Compound, Symmetry, Case, Functional, Result
MoSi2-type Au2Al, I4/mmm, -1% uniaxial strain along [001], PET-OMat-S (machine-learned potential), frequency of the lowest Γ-point optical mode (negative values denote imaginary frequencies) 78.88 cm^-1
Li2O, Fm-3m, -, PBE+D3, frequency of the lowest Γ-point optical mode (negative values denote imaginary frequencies) 466.3 cm^-1
TeMoO6, P4/mbm, -, MACE-MPA-0 (machine-learned potential), frequency of the lowest Γ-point optical mode (negative values denote imaginary frequencies) -204.4 cm^-1
RuNi3GeSi3, Pm, -, MACE-MPA-0 (machine-learned potential), frequency of the lowest Γ-point optical mode (negative values denote imaginary frequencies) 120.0 cm^-1
Y2ScAlN4, R-3m, -, DFT (LDA), frequency of the lowest Γ-point optical mode (negative values denote imaginary frequencies) 106.9 cm^-1
Ag2SnWS6 (silver tin tungsten sulfide), R3, -, MACE-MPA-0 (machine-learned potential), frequency of the lowest Γ-point optical mode (negative values denote imaginary frequencies) 29.27 cm^-1
tetragonal LaOCl, -, "+4.5% biaxial strain in (100), no Poisson relaxation", DFT-PBE, frequency of the lowest Γ-point optical mode (negative values denote imaginary frequencies) 62.64 cm^-1; direction-averaged optical dielectric constant 4.092; isotropically averaged refractive index n(λ → ∞) 2.023
Al3AsBi2, P3m1, -, DFT-PBEsol, frequency of the lowest Γ-point optical mode (negative values denote imaginary frequencies) 28.73 cm^-1
TiHf2NbO8 (titanium hafnium niobium oxide), Cmm2, -, SevenNet-l3i5 (machine-learned potential), frequency of the lowest Γ-point optical mode (negative values denote imaginary frequencies) 80.07 cm^-1
GaIn2N2As, P3m1, -, MACE-MPA-0 (machine-learned potential), frequency of the lowest Γ-point optical mode (negative values denote imaginary frequencies) 56.31 cm^-1
BaSr2O3 (barium strontium oxide), P-3m1, uniaxial strain ε = -3% along [0001], SevenNet-l3i5 (machine-learned potential), frequency of the lowest Γ-point optical mode (negative values denote imaginary frequencies) 69.58 cm^-1
CsKPdBr4, Pmmm, -, PET-OMAD-S (machine-learned potential), frequency of the lowest Γ-point optical mode (negative values denote imaginary frequencies) 50.33 cm^-1
ordered GaTe0.5Se0.5, P6_3mc, ε_biax = -1.5% in the (0001) plane, PBE+D3(BJ), frequency of the lowest Γ-point optical mode (negative values denote imaginary frequencies) 16.92 cm^-1
MnFeCo2, P4/mmm, -, MEAM (force field), frequency of the lowest Γ-point optical mode (negative values denote imaginary frequencies) 196.9 cm^-1